First-principles data

Formula  Symmetry  Theory  Calculated energy gap [eV]
PbMgSSe  R3m  HSE06  0.63